{"compound": "Zr₃Te₂", "space_group": "No. 139", "system": "I atom occupying a Te lattice site (I_Te), substitution level 1/10", "method": "r2SCAN+D3(BJ)", "ΔE_sub [eV]": 0.41}
{"compound": "beta-HgS", "space_group": "F-43m", "system": "Ga substituting for Hg, 1 in 27", "method": "r2SCAN+D3(BJ)", "ΔE_sub [eV]": -1.10}
{"compound": "PtSnS", "space_group": "Pca21", "system": "neutral Xe interstitial, 24-atom cell, from the pure elements", "method": "DFT (PBEsol)", "defect formation energy [eV]": 9.46}
{"compound": "Ca₃Pt₂Ga₉", "space_group": "No. 12", "system": "neutral Ca-on-Pt antisite defect (Ca_Pt), 28-atom supercell", "method": "r2SCAN meta-GGA", "average DOS within approximately ±0.4 eV of the Fermi level [states/eV per atom]": 0.247}
{"compound": "Ta4WRu3", "space_group": "I4/mmm", "system": "neutral W vacancy, 32-atom cell, from the pure elements", "method": "SevenNet-l3i5 (machine-learned potential)", "defect formation energy [eV]": 1.36}
{"compound": "CoPtCu₄", "space_group": "No. 164", "system": "(101̄0) slab, t_film = 13.5 Å", "method": "EAM (force field)", "surface formation energy [J m-2]": 1.99}
{"compound": "Ba₂CaAu", "space_group": "No. 99", "method": "HSE06 hybrid DFT", "average DOS within approximately ±0.4 eV of the Fermi level [states/eV per atom]": 0.839}
{"compound": "NbMo3Se4Te4", "space_group": "P3m1", "system": "I substituting for Te (site 2 of 4), 25% I", "method": "PBEsol+DMFT", "maximum long-time d-shell magnetic moment in the paramagnetic phase [Bohr magnetons]": 0.112, "maximum instantaneous local moment of a d shell [Bohr magnetons]": 1.788}
{"compound": "Mn₂Pt₂Ni₇", "space_group": "No. 12", "method": "DFT (PBEsol)", "atomic volume [Å3/atom]": 11.7}
{"compound": "TaSi₂C₃", "space_group": "No. 8", "method": "r2SCAN+SOC", "average DOS within approximately ±0.4 eV of the Fermi level [states/eV per atom]": 0.250}
{"compound": "Sr₂NiRu₃Ge₄", "space_group": "No. 21", "method": "r2SCAN meta-GGA", "atomic volume [Å3/atom]": 18.9}
{"compound": "Pb₄SnSeTe₄", "space_group": "No. 107", "method": "DFT (PBEsol)", "atomic volume [Å3/atom]": 32.0}
{"compound": "TiPtAu", "space_group": "No. 107", "system": "(110) slab, t_film = 4.7 Å", "method": "r2SCAN+SOC", "remark": "doubtful: it includes the strain energy of another functional's geometry", "surface formation energy [J m-2]": 1.51}
{"compound": "B-type Y₂O₃", "system": "Se atom occupying an O lattice site (Se_O) (site 5 of 5), substitution level 1/18", "method": "DFT (PBEsol)", "ΔE_sub [eV]": 4.40}
{"compound": "Y₃Sc₂SiTe₅", "space_group": "No. 12", "method": "rev-vdW-DF2", "remark": "doubtful: it includes the strain energy of another functional's geometry", "formation energy referenced to the C2/m phases of Sc₅SiTe₅ and Y₅SiTe₅ [meV per atom]": 18.23}
{"compound": "RuCo₅", "space_group": "No. 164", "system": "Ir atom occupying a Co lattice site (Ir_Co) (site 4 of 5), dopant: Ir, 10%", "method": "DFT (PBEsol)", "average DOS within approximately ±0.4 eV of the Fermi level [states/eV per atom]": 1.092, "DOS spin polarization near EF [%]": -22.48, "net magnetic moment of the simulation cell (spin only) [Bohr magnetons]": 13.85, "max. atomic spin moment ms [Bohr magnetons]": 1.688}